Simulation summary

compound & system & theory & remark & reaction energy from the separated reactants to the adsorbed products, with the surface annealed [eV] \\
\hline
bare Ru(0001) surface & reaction Ir(MeCp)(chd) → Ir(chd)* + MeCp* (Ir(MeCp)(chd) = (1,3-cyclohexadiene)(methylcyclopentadienyl)iridium), in-plane cell area 1.01 nm² & rev-vdW-DF2//r2SCAN+rVV10 & not checked against measurements & -3.73 \\